Simulation summary

Q: What does r2SCAN+rVV10 give for the reaction [C5H6O2]H* + Hf(OtBu)4 → [C5H6O2]Hf(OtBu)3* + tBuOH (Hf(OtBu)4 = tetrakis(tert-butoxo)hafnium) at a full inhibitor layer of acetylacetone (enol) (bound by Hacac → C5H7O2* + ½ H2; 2.5 per nm²), less one molecule per cell, on Ru(0001) (clean surface) (1.57 nm² cell) (remark: not checked against measurements; an unconfirmed saddle)?
A: The ΔE‡ relative to the separated reactants is -0.50 eV and the activation barrier from the adsorbed state is 0.79 eV.

Task: estimate the DFT-PBEsol result for perovskite BaZrO3 ((111) film at +2% biaxial strain, space group R-3c) (remark: not checked against measurements).
Answer: frequency of the lowest optical mode at Γ in the 20-atom cell without LO-TO splitting 49 cm-1 and ω_max(Γ) (optical modes, 20-atom cell, no LO-TO splitting) 760 cm-1

Q: What does DD-RSH-CAM give for a boron dopant on an oxygen site in HZO (space group Cmmm) (on the 4j site with 2 Hf + 1 Zr neighbours at a mean 2.10 Å) (remark: an unsure finite-size correction; a charge may not be stable)?
A: The emission linewidth at 300 K for hole capture by the +4 charge state is 0.71 eV.

Task: estimate the rev-vdW-DF2 result for Al(CH₂CHCH₂)Cl₂* → AlCl₂* + CH₂CHCH₂* on Al/Co-terminated CoAl(110) (remark: the saddle has no imaginary mode on a rigid slab).
Answer: aluminum-carbon distance in the activated complex (bond being broken) 2.73 Å, Q_ads^TS (Bader, net) -0.16 e and change in forward activation energy on including zero-point energy -0.01 eV

Q: What does PBE0-D3(BJ)//ωB97X-D3(BJ) give for the reaction IrCl₃Br(g) → IrCl₃(g) + Br(g) (remark: not checked against measurements; a ground state's spin is unsure)?
A: The bond dissociation energy D_0 is 1.88 eV.

Q: What does ωB97M-V/SMD//B3LYP-D4 give for the aqueous cleavage of the Ga-P bond of Ga(OH)2(H2O)-PH2 (a cluster model of GaP) by HCl (3 further explicit waters, etchant at 1 mol/L, its parts already together, a path on which the metal first binds the new group) (remark: this method missed its lab check; the metal has fewer neighbors than in many solids, so may react far more easily than its film; the metal may hold too few waters; ωB97M-V's barriers on metals are below measured ones)?
A: The ΔG‡(25 °C, largest rise from reactants or any earlier minimum) is 73.6 kJ mol⁻¹ and the log10 k (Eyring, per bond, k in s⁻¹, 25 °C, 1 M preassociated etchant) is -0.1.

Q: What does r2SCAN+rVV10 give for sphalerite-type Al₀.₆₇Sc₀.₃₃N with Y occupying 16.7% of the cation sublattice (stress-free, one quasi-random Al24Sc16Y8N48 cell)?
A: The effective coordination number of Al is 4.0, the average first-shell bond length of Al is 1.928 Å, the effective coordination number of Sc is 4.0, the average first-shell bond length of Sc is 2.086 Å, the effective coordination number of Y is 4.0 and the average first-shell bond length of Y is 2.221 Å.

Q: What does optB88-vdW//rev-vdW-DF2 give for CH₃CH₂CH* → CH₃CH₂C* + H* on the Al-terminated θ-CuAl₂(001) surface (remark: not checked against measurements)?
A: The ΔE_rxn (species adsorbed separately) is 0.30 eV.

Q: What does scalar-relativistic LDA give for a neutral Al atom interacting with a neutral Ag atom in vacuum (lowest electronic state found, classical scattering by the repulsive part of the potential, by centre-of-mass energy) (remark: not checked against measurements)?
A: The momentum transfer cross-section σ_mt at a collision energy of 100 eV is 3.62 Å², the momentum transfer cross-section σ_mt at a collision energy of 300 eV is 2.24 Å², the momentum transfer cross-section σ_mt at a collision energy of 1000 eV is 1.11 Å² and the momentum transfer cross-section σ_mt at a collision energy of 3000 eV is 0.534 Å².

Task: estimate the r2SCAN+rVV10//rev-vdW-DF2 result for the reaction CH3C(CH)OH* → CH3C(C)OH* + H* on Ru/Si-terminated CsCl-type RuSi(110) (remark: the same calculation in rev-vdW-DF2 missed its lab check).
Answer: E_TS − E_IS, with the adsorbed reactant as initial state 0.24 eV

Task: estimate the HSE06 on r2SCAN geometries result for an O atom (bonded to 1 Ga and 2 Zn; to 1 Ga and 3 Zn without the defect; 2.23 Å from the defect) at interstitial H (charge +1; as a hydroxyl; nearest metals Ga at 2.4 Å, Zn at 2.5 Å, Zn at 2.6 Å, In at 2.9 Å and Zn at 2.9 Å) in a-InGaZnO₄ cooled at a rate of 270 × 10¹² K/s (remark: such values missed their lab check; a learned potential made the glass; includes a lasting rearrangement of the glass).
Answer: C_Q(¹⁷O) 4.39 MHz

Task: estimate the DFT-r2SCAN result for an O atom (bonded to 2 In and 2 Zn; to 2 In and 1 Zn without the defect; 3.08 Å from the defect) at interstitial H (charge +1; as a hydroxyl; nearest metals Zn at 2.6 Å, In at 2.8 Å, Zn at 2.8 Å, In at 2.9 Å and Ga at 3.0 Å) in amorphous In-Ga-Zn-O (In:Ga:Zn = 5:1:3) (remark: such values missed their lab check; a learned potential made the glass; includes a lasting rearrangement of the glass).
Answer: C_Q(¹⁷O) -3.21 MHz and asymmetry parameter η of the electric field gradient tensor 0.86

Task: estimate the LAK on r2SCAN geometries result for an O atom (bonded to 1 In and 2 Ga; 3.38 Å from the defect) at interstitial H (charge -1; as a hydroxyl; nearest metals In at 2.6 Å, In at 2.6 Å, Zn at 2.7 Å, In at 2.8 Å and In at 2.8 Å) in amorphous In-Ga-Zn-O (In:Ga:Zn = 4:1:1) (remark: such values missed their lab check; a learned potential made the glass; metals trap two of the electrons, and in HSE06 such forms are almost never as stable as charge +1).
Answer: C_Q(¹⁷O) 4.76 MHz

Q: What does ωB97M-V/SMD//B3LYP-D4 give for the aqueous cleavage of the Zr-N bond of ZrF3-NHZr(OH)3 (a cluster model of the oxidised surface of a nitride of Zr) by H2O2 (keeping its O-O bond) (3 further explicit waters, etchant at 1 mol/L, a path on which the metal first binds the new group) (remark: this method missed its lab check; includes the metal's uptake of water; the metal may hold too few waters; forms with a further bridge, which can be much lower, were left out)?
A: The electronic energy of the product complex relative to the isolated reactants is -280.9 kJ mol⁻¹.

Task: estimate the detailed balance with unit sticking on r2SCAN+rVV10//rev-vdW-DF2 result for Al(pentane-2,4-dionato)I2 adsorbate on IrAl(110) with mixed Al/Ir termination (acac: acetylacetonate) (remark: the same calculation in rev-vdW-DF2 missed its lab check on binding energies; some starts fell apart, so it may be short-lived).
Answer: log₁₀ of the desorption rate coefficient in s⁻¹ at 200 °C -9.6, log₁₀ of the desorption rate coefficient in s⁻¹ at 300 °C -4.4 and log₁₀ of the desorption rate coefficient in s⁻¹ at 400 °C -0.7

Q: What does LAK + defect scattering theory give for substitutional Cl (Cl_W) in the off-centre configuration in pentatungsten trisilicide (space group I4/mcm) (the 16k W site) (remark: not checked against measurements; spin-orbit coupling would change it)?
A: The orientationally averaged specific residual resistivity (dilute limit) is 55.0 μΩ cm per at.%.

Task: estimate the RPBE ΔSCF on r2SCAN+rVV10 geometries result for a C atom (bonded to H, N and 2 C; one of 2 alike) of intact adsorbed SiH3(NiPr2) on NiSi(010) (clean surface, Pnma indexing, b = shortest axis) (coverage 0.89 per nm²) (remark: not checked against measurements; the thin slab distorts; the surface is metastable, as it has a lower form).
Answer: core-level C 1s binding-energy shift (relative to C bonded to H, N and 2 C in gaseous SiH3(NiPr2), after adding the adsorbate-free surface's work function) -0.60 eV

Q: What does rev-vdW-DF2//r2SCAN+rVV10 give for the reaction [C4H8O]H* + Hf(NMe2)4 → [C4H8O]Hf(NMe2)3* + HNMe2 (Hf(NMe2)4 = tetrakis(dimethylamido)hafnium) at a full inhibitor layer of butanal (bound by butanal + H* → C4H9O*; 3.0 per nm²), less one molecule per cell, on hydroxylated monoclinic ZrO2(-111), with 4.5 bridging OH per nm² (1.33 nm² cell) (remark: not checked against measurements)?
A: The adsorbed-product state energy with respect to the isolated reactants is -1.24 eV.

Q: What does rev-vdW-DF2 give for the elementary step CH₂CHCH₂* + O* → CH₂CHCH* + OH* on Mo(110) (remark: this method missed its lab check)?
A: The activation energy relative to the separately adsorbed reactants is 1.36 eV.

Q: What does transition-state theory on HSE06-D3(BJ)//r2SCAN+rVV10 with a CCSD(T) cluster correction give for the etch step (*O)3SiH + HF(g) → (*O)3SiF + H2(g) (HF replacing H) on α-cristobalite SiO2(101) with 4.9 Si-H per nm² (1.63 nm² cell) (remark: r2SCAN+rVV10 missed its lab check on barriers)?
A: The log10 of the reaction rate per free site in s⁻¹ from the gas phase at 1 Torr and 25 °C is -22.1, the log10 of the reaction rate per free site in s⁻¹ from the gas phase at 1 Torr and 250 °C is -11.3, the log10 of the reaction rate per free site in s⁻¹ from the gas phase at 1 Torr and 600 °C is -5.5, the log₁₀[k(25 °C)/s⁻¹] for reaction from the adsorbed complex is -15.9 and the log₁₀[k(250 °C)/s⁻¹] for reaction from the adsorbed complex is -3.9.

Task: estimate the B3LYP-D4/C-PCM result for the first transition state in the aqueous cleavage of the Si-N bond of Si(NH2)2(OH)-NHSiH3 (a cluster model of silicon nitride) by acid hydrolysis with H3O⁺ (no further explicit waters, etchant at 1 mol/L, associative path; at this point: Si-O forms and H transfer).
Answer: Si–N distance to the leaving group 1.702 Å, magnitude of the unstable-mode frequency 1395 cm-1, length of the forming Si–O bond 1.963 Å and angle between the incoming and leaving groups at the reaction center 89 degrees

Task: estimate the HISS result for In on Si's site next to a vacancy of Si in diamond cubic Si (space group Fd-3m) (net spin 1 μB at charge 0 and 2 μB at charge -1) (remark: it has rearranged away from the named sites; the spin is unsure; such barriers missed their lab check, and real ones can be far lower).
Answer: Marcus-theory energy barrier to electron capture, initial charge 0 2.40 eV and activation barrier for capture of a hole at charge -1, Marcus model 2.12 eV

Q: What does rev-vdW-DF2 give for the reaction CH₂CCH₂* → CH₂C* + CH₂* on Ni-terminated δ-Ni₂Si(100) (axes b < a < c) (remark: not checked against measurements)?
A: The ΔE_rxn (species adsorbed separately) is 0.41 eV.

Q: What does r2SCAN+rVV10 give for the reaction Si-H + H2O → Si-OH + H2 of one molecule with one Si-H bond in hydrogenated amorphous silicon carbide (a-SiC:H, 42 at.% H, Si₄₀C₄₄H₆₀ cell) (mean over 3 typical bonds) (remark: barely checked against measurements; the glass is a bond-switching model; probably about 0.2 eV too low, to judge by coupled cluster on molecules)?
A: The ΔE‡ (relative to the separated gas molecule and glass) is 2.01 eV and the activation energy E_a from the lowest-energy pre-reaction state at the bond is 2.32 eV.

Q: What does DFT-r2SCAN give for a Ga atom (bonded to 4 O; 3.65 Å from the defect) at an O vacancy holding one H (charge -1; as H on metal; the missing O was bonded to 2 In and 1 Ga; nearest metals Ga at 1.7 Å, In at 2.1 Å, Zn at 2.7 Å, In at 3.4 Å and Zn at 3.5 Å) in amorphous In-Ga-Zn-O (In:Ga:Zn = 4:2:3) (remark: not checked against measurements; a learned potential made the glass; it may ionize in a larger cell; metals trap two of the electrons, and in HSE06 such forms are almost never as stable as charge +1; includes a lasting rearrangement of the glass; without the cell's charged background, about 0.2 eV higher per unit of positive charge; with the core hole its sign may differ)?
A: The initial-state ΔBE(Ga 1s) vs. the Ga mean in the defect-free film is 0.22 eV and the ΔE_B(Ga 1s, initial state) with respect to the same site in the defect-free cell is 0.03 eV.

Q: What does DD-PBE0 on HSE06 geometries give for C on N's site next to Ge on Si's site in β-Si3N4 (space group P63/m) (charge 0, spin 1/2, on the N site with 3 Si at a mean 1.73 Å, about Cs symmetry, nucleus: Si with 4 N at 1.72 to 1.75 Å, 3.45 Å from the atom with the most spin, mean of 2 alike) (remark: the isotropic part lacks core polarization)?
A: The isotropic ²⁹Si hyperfine parameter A_iso is 2.46 MHz and the ²⁹Si dipolar hyperfine coupling T (A∥ = a_iso + 2T) is -0.47 MHz.

Task: estimate the LAK on r2SCAN geometries result for a Zn atom (neighbours O at 1.94, 1.95, 1.98 and 2.02 Å; nearest metal Zn at 2.90 Å; 4.73 Å from the defect) at an O vacancy holding one H (charge 0; as H on metal; the missing O was bonded to 1 Ga and 3 Zn; nearest metals Ga at 1.6 Å, Zn at 2.0 Å, Zn at 2.1 Å, Zn at 2.8 Å and Ga at 3.2 Å) in gallium zinc oxide (amorphous, 1 Ga per 5 Zn) (remark: a learned potential made the glass; this form is never the stable one in HSE06).
Answer: site-projected s spin magnetisation (PAW sphere) 0.002 electrons, p-projected spin density integrated over the atomic PAW sphere 0.002 electrons and on-site d spin population (PAW sphere) 0.001 electrons

Task: estimate the PBEsol + Landauer transport result for the bcc Mo(110) / 7.1 N atoms per nm² / bcc W(110) junction (listed from the bottom up, strained by up to 0.3%, close-packed rows parallel) (remark: the same calculation in r2SCAN missed its lab check on sharp joins of pure metals; an idealized interface).
Answer: areal resistance 0.985 fΩ m², mean electron reflection probability for incidence from the lower Mo 57.3 %, mean electron reflectivity seen from the upper W 42.8 % and Landauer G/A 0.5080 ×10¹⁵ S/m²

Q: What does LAK on r2SCAN geometries give for GaN (P63mc) with Mg on 6.25% of the Ga sites (2.7×10²¹ cm⁻³) (periodic array of neutral dopants, at the undoped r2SCAN lattice, no spin-orbit coupling) (remark: not checked against measurements)?
A: The free-hole density normalized to the dopant density (p/N_dop) is 1.

Task: estimate the RPBE//rev-vdW-DF2 result for SiHCl* → SiH* + Cl* on Rh(211) (remark: no saddle, as the path falls straight to the products).
Answer: ΔE_max of the proposed path vs. adsorbed reactant 0.04 eV

Task: estimate the HSE06//r2SCAN+rVV10 result for the removal of one surface atom as CH2(g) on bare 2×1-reconstructed diamond(100), dimers symmetric, following hydrogen adsorption to 4.0 × 10¹⁴ cm⁻² (1.01 nm² cell) (remark: not checked against measurements; an upper bound; r2SCAN+rVV10's magnetism here may be an artefact).
Answer: minimum removal energy over the sites sampled, any ligands coming from the surface 10.51 eV

Q: What does r2SCAN+rVV10 give for Ge-doped layered hexagonal Zn₀.₆₇Mg₀.₃₃O with charge-compensating cation vacancies (Ge on 2.08%, vacancies on 2.08% of cation sites), layers held flat (stress-free, one quasi-random Zn30Mg16GeO48 cell)?
A: The effective coordination number of Zn is 4.6, the average first-shell bond length of Zn is 2.031 Å, the effective coordination number of Mg is 4.8, the average first-shell bond length of Mg is 2.026 Å, the effective coordination number of Ge is 4.7 and the average first-shell bond length of Ge is 1.847 Å.